Task: estimate the optB88-vdW//r2SCAN+rVV10 result for bis(ethylcyclopentadienyl)ruthenium adsorbed on a full inhibitor layer of acetylacetone (enol) (bound by Hacac → C5H7O2* + ½ H2; 2.7 per nm²), less one molecule per cell, on bare W(110) (1.48 nm² cell) (remark: not checked against measurements).
Answer: adsorption energy for molecular (undissociated) adsorption, negative if favorable -1.36 eV

Q: What does DFT (r2SCAN) give for Si at the Σ7 (21-30)[0001] symmetric tilt grain boundary in hcp Ru (substituting for Ru 2.0 Å from the boundary plane, one solute atom per 0.61 nm²) (remark: this method missed its lab check)?
A: The solute binding energy relative to a substitutional site in bulk Ru, negative if bound is -0.50 eV.

Task: estimate the PBE0-D3(BJ) on r2SCAN+rVV10 geometries result for one CO molecule in a-SiC:H with 42 at.% H (modeled as Si40C44H60) (remark: not checked against measurements; the glass is a bond-switching model; for the intact gas, which may also react with the glass; in some cells a lower path may be missing).
Answer: overall permeation barrier along the optimal minimum-energy path (MEP) through the glass, referenced to the isolated gas species (5-cell median) 1.65 eV and median diffusion barrier over 5 cells (highest point on the lowest-barrier path through the glass, relative to the lowest-energy site) 1.52 eV

Task: estimate the ωB97M-V/C-PCM//B3LYP-D4 result for the aqueous oxidation of the Si-Si bond of SiH2(OH)-Si(OH)3 (a cluster model of silicon) by HO2⁻ (3 further explicit waters, etchant at 1 mol/L, multistep oxidation) (remark: this method missed its lab check).
Answer: Gibbs free energy barrier at 25 °C (largest rise from the reactants or any preceding minimum) 33.1 kJ mol⁻¹ and decadic logarithm of the Eyring–Polanyi rate per bond in s⁻¹ at 25 °C with etchant at 1 mol dm⁻³ 7.0

Task: estimate the scalar-relativistic ωB97M-V result for an isolated system of one neutral vanadium atom and one neutral manganese atom (collision: head-on, energy: CM frame, electronic state: lowest found) (remark: not checked against measurements).
Answer: minimum interatomic separation R_min in a collision at 1000 eV 0.507 Å and minimum interatomic separation R_min in a collision at 3000 eV 0.3414 Å

Q: What does transition-state theory on r2SCAN+rVV10 give for the reaction O-H* + MoOCl4 → O-MoCl4(OH)* on amorphous Ta2O5 with 4.7 OH per nm² (1.27 nm² cell, gas at 10 Pa) (remark: this method missed its lab check on sticking probabilities; includes a surface proton's move; one patch of a glass that a learned potential made; the product can fall back, so it assumes a further step that takes 1 s; the slab has a lower form; with estimated vibrations)?
A: The lg(r_net / s⁻¹) per site, competing pathways excluded, T = 150 °C is -7.7, the lg(r_net / s⁻¹) per site, competing pathways excluded, T = 250 °C is -6.4, the lg(r_net / s⁻¹) per site, competing pathways excluded, T = 350 °C is -6.3 and the lg(r_net / s⁻¹) per site, competing pathways excluded, T = 450 °C is -7.3.

Q: What does PBEsol (partly with r2SCAN force constants) + T-matrix and Boltzmann transport give for P_O in rock-salt magnesium oxide (1 × 10²⁰ cm⁻³ neutral defects, each with 1 unpaired spin, at 300 K within the RTA) (remark: the same calculation in r2SCAN missed its lab check; leaves out scattering by the defect's spin or reorientation; the change in the bonds probably reaches beyond the atoms calculated; sensitive to a small gap between the defect's levels)?
A: The phonon frequency at 50% thermal conductivity accumulation is 6.2 THz and the MFP at the 50% point of the phonon thermal conductivity accumulation function is 21 nm.

Q: What does scalar-relativistic LDA give for an isolated pair of neutral V and Tl atoms (lowest electronic state found, relative to the separate atoms) (remark: not checked against measurements; lacks spin-orbit coupling, which matters here)?
A: The pair potential V(r) at r = 1 Å is 177.0 eV, the pair potential V(r) at r = 1.1 Å is 116.0 eV, the pair potential V(r) at r = 1.2 Å is 77.11 eV, the pair potential V(r) at r = 1.3 Å is 51.31 eV, the pair potential V(r) at r = 1.4 Å is 33.74 eV and the pair potential V(r) at r = 1.5 Å is 22.03 eV.

Task: estimate the r2SCAN on HSE06 geometries result for the H_i–H_i pair in beta-silicon nitride (P63/m) (charge -1, spin 1/2, about Cs symmetry, nucleus: Si with 4 N at 1.74 to 1.85 Å, with the most spin, mean of 2 alike) (remark: this charge is never the stable one).
Answer: spin-up minus spin-down electron count in the atom's Voronoi cell 0.241 electrons

Q: What does rev-vdW-DF2 give for CHOH adsorbed on Ru/Si-terminated CsCl-type RuSi(110)?
A: The sum of net atomic Bader charges over the adsorbate is -0.01 e, the ΔΦ (after minus before adsorption) at one adsorbate per 0.97 nm² is -0.23 eV and the harmonic ν_max of the adsorbate is 3260 cm^-1.

Task: estimate the HSE06 on r2SCAN geometries result for a Zn atom (bonded to 3 O; 3.05 Å from the defect) at an O vacancy (charge +2; the missing O was bonded to 1 Ga and 2 Zn; nearest metals Zn at 2.1 Å, Zn at 3.1 Å, Zn at 3.3 Å, Zn at 3.4 Å and In at 3.4 Å) in amorphous InGaZnO4 of low density (5.24 g/cm³) (remark: such values missed their lab check; a learned potential made the glass; includes a lasting rearrangement of the glass).
Answer: C_Q (e²qQ/h) of ⁶⁷Zn -54.2 MHz

Task: estimate the ωB97M-V//ωB97X-D3(BJ) result for the gas-phase reaction PH2I⁻ → PH2 + I⁻ (remark: not checked against measurements).
Answer: 0 K dissociation energy 0.35 eV